With Boltzmann equation in r2SCAN+rVV10, we obtain for Se8S in C2, #5 (temperature: 300) (remark: relaxed again to a volume 9% smaller than its try's) a direction-averaged lattice contribution to the thermal conductivity at room temperature from Boltzmann transport theory at the r2SCAN level of 1.59 W m⁻¹ K⁻¹, a r2SCAN BTE phonon thermal conductivity κph in the direction of poorest heat conduction at room temperature of 0.71 W m⁻¹ K⁻¹, a ratio of largest to smallest principal lattice thermal conductivity at room temperature from the phonon Boltzmann equation at the r²SCAN level of 4.48, a mean fractional phonon linewidth at room temperature from r²SCAN Boltzmann transport calculations of 3.08 % and a relative coherence contribution to the lattice thermal conductivity at room temperature (BTE, r2SCAN) of 10.67 %.
Calculations on Tl3InSb2Te2Se4 in P2/m, #10 with r2SCAN meta-GGA yield an incompressibility of 28 GPa.
With r2SCAN meta-GGA, we obtain for Fe4AlSi3 (iron aluminum silicide) in R-3m, #166 an incompressibility of 259 GPa.
With DFT (PBEsol), we obtain for MgSi11C11 in P3m1 an elastic shear modulus of 172 GPa and an elastic modulus of 402 GPa.
With r2SCAN meta-GGA, we obtain for Ti8CN6 in Fm-3m, #225 a theoretical density of 5.22 g/cc, an energy above the convex hull of competing phases of 2 meV/atom, a cohesive energy per atom of 6.68 eV/atom and a Fermi-level density of states of 0.45 per eV per atom.
With r2SCAN meta-GGA, we obtain for N in P42/mnm, #136 an E(first peak) − E(first inflection) of 0.4 eV.
With HSE06 with spin-orbit coupling, we obtain for La3TeI7 in P3m1, #156 a CBM spin splitting (HSE06) of 0.000 meV, a bandgap calculated using HSE06 with SOC of 2.83 eV, a fraction of the valence-band-edge spin texture along a single axis (HSE06) of 50 %, a HSE06 spin splitting at the valence band maximum of 29 meV, a HSE06 k-linear spin-splitting coefficient at the VBM of 0.29 eV Å and a Rashba spin-orbit coupling parameter at the bottom of the conduction band in HSE06 of 0.01 eV Å.
Calculations on the Au-Zn-Al compound Au4Zn3Al in R-3m, #166 with r2SCAN, from the Fermi surface yield a mean intraband plasma frequency of 8.97 eV.